Calculated properties

formula, system, theory, remark, result
amorphous InGaZnO4 (cooled at 3 K/ps), "O atom (bonded to 1 In, 1 Ga and 2 Zn; 3.79 Å from the defect) at an O vacancy (charge +2; the missing O was bonded to 1 In, 1 Ga and 2 Zn; nearest metals Zn at 2.1 Å, Zn at 2.3 Å, In at 2.5 Å, Zn at 3.0 Å and Ga at 3.1 Å)", r2SCAN, "not checked against measurements; a learned potential made the glass; includes a lasting rearrangement of the glass; without the cell's charged background, about 0.2 eV higher per unit of positive charge; with the core hole its sign may differ", initial-state O 1s core-level binding energy shift relative to the O average in the defect-free film 0.11 eV; initial-state O 1s core-level shift (CLS) from the same atom's binding energy in the pristine structure -0.35 eV
Ir(cyclo[CCHCHCHCH])(C2H4)2 adsorbed on Al/Ir-terminated IrAl(110), -, rev-vdW-DF2, this method missed its lab check, formation energy E_f with respect to solid iridium and gaseous CH₄ and H₂ 8.74 eV
amorphous HfO2 with 6.7 OH per nm², "hexanethiol adsorbed, 1.19 nm² cell", transition-state theory on HSE06-D3(BJ)//r2SCAN+rVV10, not checked against measurements; one patch of a glass that a learned potential made, Arrhenius activation energy of molecular desorption at 250 °C 1.35 eV; base-10 logarithm of the rate constant for desorption of the intact molecule in s⁻¹ at 150 °C 2.1; base-10 logarithm of the rate constant for desorption of the intact molecule in s⁻¹ at 250 °C 5.2; base-10 logarithm of the rate constant for desorption of the intact molecule in s⁻¹ at 350 °C 7.2; base-10 logarithm of the rate constant for desorption of the intact molecule in s⁻¹ at 450 °C 8.7
a Ga dangling bond (backed by two As and one O) near the interface of Al2O3 on Ga-terminated GaAs(001), "0.8 Å into the GaAs from interface 1, the upper cation-terminated (001) face of GaAs against Al2O3, total charge +1, reaction: Ga-H → bare Ga + H in a nearby bond", HISS, one path at one site in one model; the bonds that change differ from those named; the products have a lower arrangement; not checked against measurements, energy of the final state relative to the neutral passivated site alone and a hole at the valence edge of GaAs 1.02 eV